r²SCAN+rVV10 predicts that tetragonal PaBaRbSe4 in I4mm has a conduction-band effective mass parallel to the ab plane of 2.8 m0.
r2SCAN gives monoclinic AuIr2Ca8 in Cm an Ir 5d orbital occupancy per atom of 8.9, a centroid of the occupied Ir 5d PDOS (EF = 0) of -1.93 eV, an Au 5d orbital occupancy per atom of 9.9 and a centroid of the occupied Au 5d PDOS (EF = 0) of -4.63 eV.
r²SCAN shifted to the HSE06 gap predicts that Ra2ScPuO6 in Fm-3m has a long-wavelength index of refraction of 2.08, a high-frequency relative permittivity of 4.33, a refractive index at 589 nm of 2.13, an Abbe no. of 24, an absorption threshold for vertical transitions at α = 1 μm⁻¹ of 2.86 eV and a calculated excess of the optical onset over the energy gap of 0.03 eV.
r2SCAN gives monoclinic Al3Pd2Sr2 in C2/m a partial DOS of Sr 4d states at EF per eV and Sr atom of 0.45, a partial DOS of Pd 4d states at EF per eV and Pd atom of 0.16 and a partial DOS of Al 3p states at EF per eV and Al atom of 0.45.
r2SCAN predicts that Ni3PdSi4 in P21/m has an electronic density of states at the Fermi level N(EF) of 0.27 per eV per atom.
r2SCAN gives orthorhombic InSc5 in Amm2 an average atomic basin volume of scandium from Bader analysis of 20.1 Å3 and an average atomic basin volume of indium from Bader analysis of 38.2 Å3.
r2SCAN gives hexagonal PdZr6Sb2 in P-62m a calculated electronic band gap of 0.00 eV.
r²SCAN+rVV10 gives LaSc3Te6 in P21/m a modulus of rigidity (G) of 26.2 GPa, a Young's modulus of 67.8 GPa, a Poisson's ratio σ of 0.29, a volumetric mass density of 5.76 g/cm³, an incompressibility K of 53.9 GPa and a universal anisotropy index A^U of 0.22.
r²SCAN+rVV10 predicts that tetragonal PdAgCs2Br5 in P4/mmm has a V/N of 33.4 A^3/atom.
HSE06 gives BaHBr in P4/nmm a calculated electronic band gap of 4.10 eV.
r²SCAN+U shifted to the HSE06 gap predicts that tetragonal CrCsF3 in I4/mcm has an ordinary refractive index at 589 nm of 1.61 and an index of refraction for c-polarized light (589 nm) of 1.56.
r2SCAN predicts that orthorhombic Cu3CoY4 in Pmm2 has an elastic stiffness C11 of 86.1 GPa, an elastic stiffness C12 of 55.2 GPa, an elastic stiffness C13 of 55.3 GPa, an elastic stiffness C22 of 104 GPa, an elastic stiffness C23 of 61.3 GPa and an elastic stiffness C33 of 89.3 GPa.
r²SCAN + spin-orbit coupling gives rhombohedral MgRb4As2 in R-3m a valence-band spin splitting of 0.00 meV, a valence-band spin-splitting coefficient α of 0.00 eV Å, a spin-orbit-induced spin splitting in the conduction band of 0.00 meV and a spin-splitting coefficient αCB of 0.00 eV Å.
r2SCAN predicts that Sr3Ca4Sn3N2 in Cmmm has a CIELAB lightness L* of 67, a CIELAB red-green coordinate a* of -1, a b* of 1 and a CIELAB chroma of 1.
r2SCAN predicts that cubic Al2AgPd in Fm-3m has a V/N of 15.0 A^3/atom.
r²SCAN+rVV10 gives rhombohedral NpRbSeS in R3m an electron effective mass of 0.61 m0.